Simulation summary

Task: estimate the r²SCAN result for gamma-TiAl (P4/mmm, #123).
Answer: bulk modulus K 114 GPa
When TiAl (γ, P4/mmm) is measured, the bulk modulus is 110 GPa (298 K).

Q: What does r²SCAN give for triclinic Cu$_2$C$_3$S$_3$ (P-1, #2)?
A: The bulk modulus K is 62 GPa.

Task: estimate the r2SCAN+rVV10 result for rhombohedral InSbSi$_2$Te$_6$ (R3, #146).
Answer: bulk modulus K 25 GPa

Q: What does r²SCAN give for triclinic TaCuGe$_{24}$Si$_{32}$P$_6$ (P1, #1)?
A: The bulk modulus K is 84 GPa.